First-principles data

We ran optB86b-vdW on AgCu2Hf2Pd in I4/mmm (remark: doubtful: it includes the strain energy of another functional's geometry) and found that its ΔH_mix relative to HfPdCu (P4/mmm) and HfAgCu (P4/mmm) is -19.18 meV per atom.